{"formula": "gaseous AlF3(C2H4)", "case": "name: (ethylene)trifluoroaluminium", "xc": "binary-encounter-Bethe (BEB) theory on G0W0 levels//ωB97X-D3(BJ)", "remark": "not checked against measurements", "total electron-impact ionization cross section at 15 eV [Å²]": 0.178, "total electron-impact ionization cross section at 20 eV [Å²]": 1.97, "total electron-impact ionization cross section at 30 eV [Å²]": 5.40, "total electron-impact ionization cross section at 50 eV [Å²]": 8.87, "total electron-impact ionization cross section at 70 eV [Å²]": 10.1, "total electron-impact ionization cross section at 100 eV [Å²]": 10.5}
{"formula": "gaseous AlF3(CO)", "case": "name: carbonyltrifluoroaluminium", "xc": "binary-encounter-Bethe (BEB) theory on G0W0 levels//ωB97X-D3(BJ)", "remark": "not checked against measurements", "total electron-impact ionization cross section at 15 eV [Å²]": 0.00956, "total electron-impact ionization cross section at 20 eV [Å²]": 1.11, "total electron-impact ionization cross section at 30 eV [Å²]": 3.73, "total electron-impact ionization cross section at 50 eV [Å²]": 6.56, "total electron-impact ionization cross section at 70 eV [Å²]": 7.73, "total electron-impact ionization cross section at 100 eV [Å²]": 8.23}
{"formula": "gaseous NbOCl3", "case": "name: trichlorooxoniobium", "xc": "binary-encounter-Bethe (BEB) theory on Hartree-Fock orbitals with an ωB97M-V threshold", "remark": "not checked against measurements", "total electron-impact ionization cross section at 15 eV [Å²]": 0.854}